- amorphous HfO2 with 6.7 OH/nm², functionalized by O-H* + MoO2Br2 → O-MoO2Br* + HBr, H2 adsorbed, 1.19 nm² cell: r2SCAN+rVV10 (remark: one patch of a glass that a learned potential made) shortest distance from the molecule's H to the surface's Hf 2.93 Å, net Bader charge of the adsorbed molecule 0.00 e